| compound | space group | functional | result | measured |
|---|---|---|---|---|
| SrLa2H4O2 | I4/mmm | r2SCAN meta-GGA | density 4.53 g/cm³; signed distance to the hull of all other phases (positive above) 13 meV atom⁻¹; crystal binding energy relative to isolated atoms 4.55 eV per atom | - |
| FInNa2O2 | P-3m1 | r2SCAN meta-GGA | density 4.77 g/cm³; signed distance to the hull of all other phases (positive above) 0 meV atom⁻¹; crystal binding energy relative to isolated atoms 4.09 eV per atom | - |
| Sc4Pd3Si5 | Pm | r2SCAN meta-GGA | density 5.41 g/cm³; crystal binding energy relative to isolated atoms 5.20 eV per atom; electronic density of states at the Fermi level N(EF) 0.544 per eV per atom | - |
| LuPdAl | P-62m | r2SCAN meta-GGA | density 9.03 g/cm³; signed distance to the hull of all other phases (positive above) 17 meV atom⁻¹; crystal binding energy relative to isolated atoms 4.91 eV per atom; electronic density of states at the Fermi level N(EF) 0.57 per eV per atom | - |
| LiNa3Pb | R3m | r2SCAN+rVV10 | density 3.59 g/cm³; crystal binding energy relative to isolated atoms 1.82 eV per atom; electronic density of states at the Fermi level N(EF) 0.226 per eV per atom | - |
| calcium iodate (Ca(IO3)2) | P21 | r2SCAN meta-GGA | density 4.28 g/cm³; crystal binding energy relative to isolated atoms 3.51 eV per atom | Ca(IO3)2 (monoclinic, P21/c): density = 4.519 g/cm³ (288 K) |
| BBe2CuS4 | Pc | r2SCAN meta-GGA | density 3.20 g/cm³; signed distance to the hull of all other phases (positive above) 27 meV atom⁻¹; crystal binding energy relative to isolated atoms 4.49 eV per atom | - |
| K2PdC2 | Immm | r2SCAN meta-GGA | density 2.84 g/cm³; signed distance to the hull of all other phases (positive above) 49 meV atom⁻¹; crystal binding energy relative to isolated atoms 4.22 eV per atom | - |
| MoTc2Ti | Fm-3m | r2SCAN meta-GGA | density 9.50 g/cm³; signed distance to the hull of all other phases (positive above) -50 meV atom⁻¹; crystal binding energy relative to isolated atoms 6.11 eV per atom; electronic density of states at the Fermi level N(EF) 0.32 per eV per atom | - |
| matlockite-type barium hydride bromide | - | r2SCAN meta-GGA | density 4.73 g/cm³; signed distance to the hull of all other phases (positive above) -47 meV atom⁻¹; crystal binding energy relative to isolated atoms 3.57 eV per atom | density = 4.73 g/cm³ (PbClF type, 298 K) |
| Ca2Pd2Zn | Immm | DFT (PBEsol) | density 5.75 g/cm³; electronic density of states at the Fermi level N(EF) 0.41 per eV per atom | - |
| F4Li2Pd | P-1 | vdW-DF-cx | density 3.53 g/cm³ | - |